Calculations on the (110) surface of TaWSi4 (P4/mmm) (9.1 Å film) with PET-OMat-S (machine-learned potential) yield a surface energy γ of 2.03 J/m2.
With PET-OMat-S (machine-learned potential), we obtain for trigonal Ti₃TaAl₂C₂ (112̄0) (No. 156) (7.6 Å film) a surface energy γ of 2.41 J/m2.
With DFT (LDA), we obtain for quaternary Heusler TiFeCoSn (110) (6.3 Å film) (remark: doubtful: it includes the strain energy of another functional's geometry) a surface energy γ of 2.35 J/m2.
Calculations on monoclinic Rb₂CaZn₂Se₄ (010) (No. 12) (4.1 Å film) with DFT (LDA) (remark: doubtful: it includes the strain energy of another functional's geometry) yield a surface energy γ of 0.41 J/m2.
With DFT-PBEsol, we obtain for monoclinic MgPd₂Ag₆ (100) (No. 12) (11.5 Å film) a surface energy γ of 1.24 J/m2.
Calculations on orthorhombic Si₂CSn (100) (No. 42) (16.5 Å film) with r²SCAN+SOC (remark: doubtful: it includes the strain energy of another functional's geometry) yield a surface energy γ of 1.03 J/m2.
With DFT (LDA), we obtain for tetragonal Ag₂ZnSiO₄ (100) (No. 82) (9.9 Å film) (remark: doubtful: it includes the strain energy of another functional's geometry) a surface energy γ of 1.07 J/m2.
Calculations on the (10-10) surface of La2Ir (P-3m1) (7.3 Å film) with PET-OMAD-S (machine-learned potential) yield a surface energy γ of 0.92 J/m2.
With DFT-HSE06, we obtain for the (11-20) surface of KZnSb (P63/mmc) (4.5 Å film) a surface energy γ of 0.41 J/m2.
With r²SCAN+SOC, we obtain for the (010) surface of Pd3Au4Cu (C2/m) (4.0 Å film) (remark: doubtful: it includes the strain energy of another functional's geometry) a surface energy γ of 1.46 J/m2.
Calculations on tetragonal Nb₃Pd₂ (101) (No. 139) (8.3 Å film) with SevenNet-l3i5 (machine-learned potential) yield a surface energy γ of 1.81 J/m2.
With MS-PBEl, we obtain for monoclinic Hf₂CoAu (100) (No. 11) (10.0 Å film) (remark: doubtful: it includes the strain energy of another functional's geometry) a surface energy γ of 1.78 J/m2.